{"formula": "third intermediate in the aqueous cleavage of the Ti-O bond of Ti(OSiH3)2(OH)-OSiH3 (a cluster model of a silicate of Ti) by HF2⁻", "case": "3 further explicit waters, etchant at 1 mol/L, a path on which the metal first binds the new group; at this point: with the bond whole and a new group other than water on the metal", "xc": "ωB97M-V/SMD//B3LYP-D4", "Wiberg bond order (WBO) of the titanium–oxygen bond to the leaving group": 0.25, "q_IAO(central Ti) [e]": 1.52, "charge of the departing O atom in the intrinsic atomic orbital basis [e]": -0.87}